{"formula": "tetragonal URu2Si2", "sg": "I4/mmm, No. 139", "xc": "rVV10", "spin magnetic moment of U [μ_B]": 1.93, "expt.": "ordered moment 0.03 μB (for U, low temperature ordered moment)"}
{"formula": "hexagonal UB2", "sg": "P6/mmm, No. 191", "xc": "GGA-PBE", "spin magnetic moment of U [μ_B]": 0.00}
{"formula": "α-USi2", "xc": "revPBE+D3", "spin magnetic moment of U [μ_B]": 1.46}
{"formula": "rock-salt UO", "xc": "BLYP", "spin magnetic moment of U [μ_B]": 1.68}
{"formula": "cubic UAl3", "sg": "Pm-3m, No. 221", "xc": "AM05", "spin magnetic moment of U [μ_B]": 1.73}
{"formula": "uraninite (UO2)", "xc": "r²SCANh", "spin magnetic moment of U [μ_B]": 1.70, "expt.": "ordered moment 1.8 μB (for U, neutron diffraction)"}
{"formula": "UB4", "sg": "P4/mbm", "xc": "vdW-DF2", "spin magnetic moment of U [μ_B]": 1.61}
{"formula": "tetragonal UAs2", "sg": "P4/nmm, No. 129", "xc": "vdW-DF3-opt2", "spin magnetic moment of U [μ_B]": 1.47, "expt.": "ordered moment 1.6 μB (tetragonal, for U, neutron diffraction)"}